At the band alignment (HSE06, as a correction to r²SCAN+rVV10) level, the (110) surface plane of tetragonal MgGa2SiN4 in I-42m (remark: from the mean of two faces 0.9 eV apart) shows a min(CBO, VBO) with respect to rutile TiO2 (HSE06) of -1.70 eV, a VBO relative to rutile TiO2 (HSE06, positive for a VBM below that of the rutile) of -1.70 eV and a HSE06 conduction band offset at the most stable surface relative to rutile TiO2 of 2.72 eV.
At the band alignment (HSE06, as a correction to r²SCAN+rVV10) level, the (100) surface plane of monoclinic CsTaSBr4 in C2 shows a min(CBO, VBO) with respect to rutile TiO2 (HSE06) of -0.94 eV, a VBO relative to rutile TiO2 (HSE06, positive for a VBM below that of the rutile) of -0.94 eV and a HSE06 conduction band offset at the most stable surface relative to rutile TiO2 of 0.58 eV.
At the band alignment (HSE06, as a correction to r²SCAN+rVV10) level, the (100) surface plane of orthorhombic PbUO4 (lead uranate) in Pbcm shows a min(CBO, VBO) with respect to rutile TiO2 (HSE06) of -2.95 eV, a VBO relative to rutile TiO2 (HSE06, positive for a VBM below that of the rutile) of -2.95 eV and a HSE06 conduction band offset at the most stable surface relative to rutile TiO2 of 2.62 eV.
According to band alignment (HSE06, as a correction to r²SCAN+rVV10), the (010) surface of Zn3TeSe2 in Cc has a min(CBO, VBO) with respect to rutile TiO2 (HSE06) of -2.35 eV, a VBO relative to rutile TiO2 (HSE06, positive for a VBM below that of the rutile) of -2.35 eV and a HSE06 conduction band offset at the most stable surface relative to rutile TiO2 of 1.31 eV.
According to band alignment (HSE06, as a correction to r²SCAN+rVV10), the (010) surface of Te2SeO7 in Pmn21 has a min(CBO, VBO) with respect to rutile TiO2 (HSE06) of 0.58 eV, a VBO relative to rutile TiO2 (HSE06, positive for a VBM below that of the rutile) of 0.64 eV and a HSE06 conduction band offset at the most stable surface relative to rutile TiO2 of 0.58 eV.